crystal & symmetry & method & bulk modulus [GPa] \\
\hline
NaZn₄As₃ & R3̄m & DFT (r2SCAN) & 49 \\
Cs2SeS & P21/c & DFT (r2SCAN) & 8 \\
antiperovskite La₃PbC & - & r2SCAN+rVV10 & 66 \\
TaMo₂ & I4/mmm & DFT (r2SCAN) & 254 \\
Nd₄SmN₄ & C2/m & DFT (r2SCAN) & 107 \\
Ba₂MnB₆O₁₂ & R3̄ & DFT (r2SCAN) & 66 \\
ordered Hg₀.₂₅Zn₀.₇₅S & Pmn2₁ & r2SCAN+rVV10 & 76 \\
Ag₂HgGeSeS₃ & Cm & r2SCAN+rVV10 & 49 \\
LaCu₃Ru₄O₁₂ & Im3̄ & DFT (PBEsol) & 230 \\
Pd3Al2 & I4/mmm & DFT (r2SCAN) & 169 \\
Cd₇P₁₀ & Fdd2 & r2SCAN+rVV10 & 66 \\
CsMg₂P₃O₁₀ & Pbcn & DFT (r2SCAN) & 55 \\